At the DD-PBE0 on HSE06 geometries level, a complex of an interstitial F atom and an Al atom occupying a Si lattice site in quartz (SiO2) (P3_221) (charge +1, spin 1/2, about C1 symmetry, nucleus: O with 1 Si at 1.66 Å and 1 Al at 1.74 Å, with the most spin) (remark: a lower, rearranged state exists; HSE06, which gave the structure, may spread the hole too far) shows an isotropic ¹⁷O hyperfine coupling a of -55.8 MHz, an axial ¹⁷O hyperfine coupling b (A∥ = a + 2b) of -112 MHz and a net spin on the atom (in its Voronoi cell) of 0.715 electrons.
According to r²SCAN on HSE06 geometries, N on O's site in rutile GeO2 (P42/mnm) (charge 0, spin 1/2, about C2v symmetry, nucleus: O with 3 Ge at 1.88 to 1.90 Å, 2.47 Å from the atom with the most spin) (remark: in a test radical the isotropic part was over 25% off the all-electron value) has an isotropic ¹⁷O hyperfine coupling a of 5.79 MHz and an axial ¹⁷O hyperfine coupling b (A∥ = a + 2b) of -1.58 MHz.
According to DD-PBE0 on HSE06 geometries, an Au atom occupying a Hf lattice site in m-HfO2 (charge -2, spin 1/2, about C1 symmetry, nucleus: O with 3 Hf at 2.13 to 2.18 Å and 1 Au at 2.23 Å, 2.23 Å from the atom with the most spin) has an isotropic ¹⁷O hyperfine coupling a of -70.1 MHz, an axial ¹⁷O hyperfine coupling b (A∥ = a + 2b) of -20.6 MHz, a quadrupole coupling eQVzz/h of ¹⁷O of -2.38 MHz and a net spin on the atom (in its Voronoi cell) of 0.122 electrons.
According to DD-PBE0 on HSE06 geometries, a missing Sr atom in antiferrodistortive TiSrO3 (charge -1, spin 1/2, about C1 symmetry, nucleus: O with 2 Ti at 1.88 to 2.07 Å and 2 Sr at 2.65 to 2.71 Å, 2.74 Å from the atom with the most spin, mean of 2 alike) (remark: this charge is never the stable one; some of the distortion may be the host's own) has an isotropic ¹⁷O hyperfine coupling a of -3.58 MHz, an axial ¹⁷O hyperfine coupling b (A∥ = a + 2b) of -5.61 MHz and a net spin on the atom (in its Voronoi cell) of 0.032 electrons.
According to PBEsol on HSE06 geometries, Se on O's site in wurtzite ZnO (P63mc) (charge +1, spin 1/2, about C1 symmetry, nucleus: O with 4 Zn at 1.95 to 1.99 Å, 3.27 Å from the atom with the most spin) has an isotropic ¹⁷O hyperfine coupling a of -6.81 MHz, an axial ¹⁷O hyperfine coupling b (A∥ = a + 2b) of -8.73 MHz, a quadrupole coupling eQVzz/h of ¹⁷O of 0.58 MHz and a net spin on the atom (in its Voronoi cell) of 0.055 electrons.
According to DD-PBE0 on HSE06 geometries, Ge on Ga's site next to a vacancy of Ga in β-Ga2O3 (C2/m) (charge -1, spin 1/2, on the Ga site with 4 O at a mean 1.84 Å and the Ga site with 4 O at a mean 1.84 Å, about Cs symmetry, nucleus: O with 3 Ga at 2.01 to 2.07 Å, with the most spin) (remark: this charge is never the stable one) has an isotropic ¹⁷O hyperfine coupling a of -51.5 MHz, an axial ¹⁷O hyperfine coupling b (A∥ = a + 2b) of -129 MHz, a quadrupole coupling eQVzz/h of ¹⁷O of -14.2 MHz and a net spin on the atom (in its Voronoi cell) of 0.867 electrons.
At the HSE level, Si on Zr's site in monoclinic ZrO2 (P21/c) (charge -1, spin 1/2, about C1 symmetry, nucleus: O with 3 Zr at 2.08 to 2.14 Å, 2.83 Å from the atom with the most spin) shows an isotropic ¹⁷O hyperfine coupling a of -39.3 MHz, an axial ¹⁷O hyperfine coupling b (A∥ = a + 2b) of -3.86 MHz, a quadrupole coupling eQVzz/h of ¹⁷O of 0.87 MHz, a field-gradient asymmetry η of 0.52, a net spin on the atom (in its Voronoi cell) of 0.047 electrons and a net s spin on the atom (in its PAW sphere) of 0.004 electrons.
According to DD-PBE0 on HSE06 geometries, Zn on Ga's site in InGaZnO4 (P2/m) (Ga and Zn ordered in rows, charge 0, spin 1/2, about Cs symmetry, nucleus: O with 3 Zn at 1.98 to 1.99 Å and 1 Ga at 2.00 Å, 2.62 Å from the atom with the most spin) has an isotropic ¹⁷O hyperfine coupling a of -10.8 MHz, an axial ¹⁷O hyperfine coupling b (A∥ = a + 2b) of -14.5 MHz, a quadrupole coupling eQVzz/h of ¹⁷O of -2.03 MHz and a net spin on the atom (in its Voronoi cell) of 0.082 electrons.
According to HSE, a Cu atom occupying an Al lattice site in corundum (Al2O3) (charge +1, spin 1/2, about C1 symmetry, nucleus: O with 3 Al at 1.87 to 1.99 Å and 1 Cu at 1.96 Å, 1.96 Å from the atom with the most spin) has an isotropic ¹⁷O hyperfine coupling a of -32.9 MHz, an axial ¹⁷O hyperfine coupling b (A∥ = a + 2b) of -21.1 MHz, a quadrupole coupling eQVzz/h of ¹⁷O of -5.07 MHz, a field-gradient asymmetry η of 0.56, a net spin on the atom (in its Voronoi cell) of 0.117 electrons and a net s spin on the atom (in its PAW sphere) of 0.005 electrons.
At the r²SCAN on HSE06 geometries level, a Ti atom occupying a Hf lattice site in ordered Hf0.5Zr0.5O2 (Pc) (polar orthorhombic phase, Hf and Zr in alternate (001) planes, charge -1, spin 1/2, about C1 symmetry, nucleus: O with 2 Zr at 2.12 to 2.24 Å, 1 Ti at 2.14 Å and 1 Hf at 2.21 Å, 2.14 Å from the atom with the most spin) (remark: in a test radical the isotropic part was over 25% off the all-electron value) shows an isotropic ¹⁷O hyperfine coupling a of 0.23 MHz and an axial ¹⁷O hyperfine coupling b (A∥ = a + 2b) of -1.90 MHz.
At the HSE level, a P atom occupying a Si lattice site in sinoite (Si2N2O) (charge -2, spin 1/2, about C1 symmetry, nucleus: O with 1 Si at 1.62 Å and 1 P at 1.63 Å, 1.63 Å from the atom with the most spin) (remark: this charge is never the stable one) shows an isotropic ¹⁷O hyperfine coupling a of -6.42 MHz, an axial ¹⁷O hyperfine coupling b (A∥ = a + 2b) of -9.89 MHz, a quadrupole coupling eQVzz/h of ¹⁷O of -5.35 MHz, a field-gradient asymmetry η of 0.57, a net spin on the atom (in its Voronoi cell) of 0.061 electrons and a net s spin on the atom (in its PAW sphere) of 0.001 electrons.